DFT results

* rhombohedral LaAlO3 in No. 167, +3% biaxial strain parallel to (11-20): PBE+D3(BJ) computed direct gap E_g,dir 3.292 eV; vs experimental value: unstrained LaAlO3 (perovskite, R-3c): band gap 5.6 eV
* ZrSnS4 in No. 164, at the lattice parameters of ZrSnSe4: HSE06 computed direct gap E_g,dir 2.518 eV
* Zn2Ge2AsP3 in No. 5, pressurized to 3 GPa: HSE06@PBE computed direct gap E_g,dir 1.907 eV
* cubic perovskite CsCdF3: HSE06 computed direct gap E_g,dir 6.757 eV
* Cd3ZnSe4 in No. 215: r2SCAN computed direct gap E_g,dir 1.087 eV
* HfPtS2Se2 in No. 156, [1-100] axis strained uniaxially by -1%: PBE0@PBE computed direct gap E_g,dir 2.772 eV
* In2GaSe2S, free-standing 2D crystal, -0.75% uniaxial strain along the shortest lattice vector: HSE06@PBE computed direct gap E_g,dir 2.437 eV
* SnSi4C5 in No. 156, +3.38% [1-100]/[11-20] shear strain: HSE06@PBE computed direct gap E_g,dir 3.254 eV